When Zr2AgIn in No. 123 is calculated with DFT-r2SCAN, the electrical resistivity at 300 K is 31.5 μΩ-cm.
We ran DFT-PBEsol on Si2CGe in P63mc (-2.25% biaxial strain in the (0001) plane, other dimensions held) and found that its electrical resistivity at 300 K is 41.8 μΩ-cm.
When Nb3In in P4/mmm is calculated with DFT-PBEsol, the electrical resistivity at 300 K is 25.5 μΩ-cm.
We ran DFT-PBEsol on CuNi2InSb in No. 156 and found that its electrical resistivity at 300 K is 10.5 μΩ-cm.